First-principles data

Calculations on trigonal Cr1 N2 Ta1 (P3m1) with DFT-PBE yield a density of states within about 0.2 eV of the Fermi level of 0.476 states/eV per atom, a mean Fermi velocity of 3.605 10⁵ m/s, a spin polarisation near the Fermi level of 1.68 % and a largest spin moment on one atom of 1.646 μB.

Calculations on HfTaN2 (P-3m1) with DFT-PBE yield a density of states within about 0.2 eV of the Fermi level of 0.426 states/eV per atom and a mean Fermi velocity of 4.787 10⁵ m/s.

Calculations on NbNiCo2 (P4/mmm) with DFT-PBEsol yield a density of states within about 0.2 eV of the Fermi level of 0.677 states/eV per atom, a mean Fermi velocity of 2.417 10⁵ m/s, a spin polarisation near the Fermi level of -50.10 %, a largest spin moment on one atom of 0.378 μB, a Drude plasma energy (mean over directions) of 3.838 eV and a Drude plasma energy (in the basal plane) of 3.959 eV.

With DFT-r2SCAN, we obtain for monoclinic Al1 Cu1 Ir1 (C2/m) (at a pressure of 8 GPa) a density of states within about 0.2 eV of the Fermi level of 0.475 states/eV per atom.